Simulation summary

Compound  Symmetry  Theory  Average volume per atom [Å3/atom]
SrPtO3  Pbca  r²SCAN  14
Ba₃SnSi₃Se  Cc  r2SCAN+rVV10  31